First-principles data

trigonal GaMn₂Sr₃O₉ in P-3m1 / r2SCAN+U / unscreened plasma energy of free electrons: 1.85 eV / least unscreened plasma energy over polarisations: 1.78 eV / lowest plasmon: 0.92 eV / width of clear window above plasmon: 0.95 eV / sunlight absorbed by an opaque piece: 78 % / daylight through a 10 nm film: 68 %
orthorhombic ordered Cs₀.₂₅Li₀.₇₅Cl in Cmcm / r2SCAN shifted to the HSE06 gap / refractive index at 589 nm (along a): 1.67 / refractive index at 589 nm (along b): 1.66 / refractive index at 589 nm (along c): 1.67
orthorhombic RhMn₂ in Cmcm / r²SCAN / elastic constant (C44): 101 GPa / elastic constant (C55): 118 GPa / elastic constant (C66): 121 GPa
rhombohedral Hg₃B₂O₆ in R-3c / r2SCAN+rVV10 / mean Bader basin volume (Hg): 20.2 Å³ / mean Bader basin volume (B): 1.6 Å³ / mean Bader basin volume (O): 13.7 Å³
monoclinic HgBaRbBr₅ in C2/c / r2SCAN+rVV10 / field gradient Vzz (Rb): 3.54 ×10²¹ V/m² / field gradient's asymmetry (Rb): 0.58 / quadrupole coupling size (Rb): 11.4 MHz / highest NQR line (Rb): 6.03 MHz / field gradient Vzz (Ba): -10.3 ×10²¹ V/m² / field gradient's asymmetry (Ba): 0.08
monoclinic ordered SrIn₀.₅Ga₁.₅ in Cm / r²SCAN / mean interband ε2 from 800 to 2500 nm: 27
orthorhombic CrHfSi₂ in Pbam / r²SCAN / net spin moment (with spin-orbit coupling): 0.17 μB per formula unit
cubic Ni₅Sc in F-43m / r²SCAN / bulk modulus: 175 GPa
Na4La3CeSe8 in R-3m / r2SCAN+rVV10 / electrons per atom (filled shells, La 5d): 1.8 / electrons per atom (filled shells, La 4f): 0.2 / band centre from the valence band top (filled shells, La 4f): -2.11 eV / electrons per atom (filled shells, Ce 5d): 1.7 / electrons per atom (filled shells, Ce 4f): 1.2 / band centre from the valence band top (filled shells, Ce 4f): -0.23 eV
orthorhombic In₂MgO₄ in Imma / r²SCAN / mean Bader basin volume (Mg): 4.7 Å³ / mean Bader basin volume (In): 13.0 Å³ / mean Bader basin volume (O): 14.3 Å³
Ra2Sn in Fm-3m / r²SCAN / mean electron mass: 0.21 electron masses
rhombohedral Fe₂BiCaO₆ in R3 / HSE06 / calculated band gap: 0.33 eV